First-principles data

ε1-Cu$_3$Ge
functional: DFT-PBE
density of states within about 0.2 eV of the Fermi level: 0.281 states/eV per atom

monoclinic WReS$_4$ (Cm), -1.5% biaxial strain in the (100) plane
functional: PBE+D3(BJ)
density of states within about 0.2 eV of the Fermi level: 0.405 states/eV per atom
energy relative to the unstrained cell: 5.154 meV/atom
mean in-plane stress, positive in tension: -3.160 GPa

IrRu2Ni (P-6m2)
functional: DFT-PBE
density of states within about 0.2 eV of the Fermi level: 1.123 states/eV per atom
mean Fermi velocity: 3.698 10⁵ m/s
Drude plasma energy (mean over directions): 6.241 eV
Drude plasma energy (in the basal plane): 6.378 eV
Drude plasma energy (along c): 5.955 eV
resistivity times mean free path, ρλ (mean over directions): 5.843 10⁻¹⁶ Ω m²

hexagonal RhCo (P$\bar{6}$m2), -1.2% biaxial strain in the (10-10) plane
functional: DFT-PBEsol
density of states within about 0.2 eV of the Fermi level: 1.264 states/eV per atom
mean Fermi velocity: 3.272 10⁵ m/s
spin polarisation near the Fermi level: 3.20 %
largest spin moment on one atom: 1.841 μB
energy relative to the unstrained cell: 5.494 meV/atom
mean in-plane stress, positive in tension: -5.674 GPa

trigonal Pb$_3$Ge$_5$ (P3m1), on the lattice of Sn3Ge5
functional: DFT-PBE
density of states within about 0.2 eV of the Fermi level: 0.139 states/eV per atom

Nb6PbGe (P-6m2)
functional: optB86b-vdW
density of states within about 0.2 eV of the Fermi level: 1.090 states/eV per atom

PtPd2NiSi2 (P-4m2), +1.5% biaxial strain in the (100) plane
functional: DFT-PBE
density of states within about 0.2 eV of the Fermi level: 0.541 states/eV per atom

trigonal Ga$_4$N$_2$PAs (P3m1), +0.75% uniaxial strain along [0001]
functional: PW91
density of states within about 0.2 eV of the Fermi level: 0.076 states/eV per atom

hexagonal HfMoN$_2$ (P$\bar{6}$m2)
functional: DFT (LDA)
density of states within about 0.2 eV of the Fermi level: 0.439 states/eV per atom
mean Fermi velocity: 4.462 10⁵ m/s

tetragonal TaWRu$_3$Co$_3$ (P4mm), -1.5% biaxial strain in the (001) plane
functional: DFT-r2SCAN
density of states within about 0.2 eV of the Fermi level: 0.736 states/eV per atom
energy relative to the unstrained cell: 7.926 meV/atom
mean in-plane stress, positive in tension: -6.776 GPa

NbTaC2 (R-3m), on the lattice of NbVC2
functional: DFT (LDA)
density of states within about 0.2 eV of the Fermi level: 0.312 states/eV per atom
mean Fermi velocity: 7.957 10⁵ m/s

cubic BaMnWSiO$_6$ (F$\bar{4}$3m)
functional: DFT-PBE
density of states within about 0.2 eV of the Fermi level: 0.423 states/eV per atom
spin polarisation near the Fermi level: 5.77 %
largest spin moment on one atom: 3.873 μB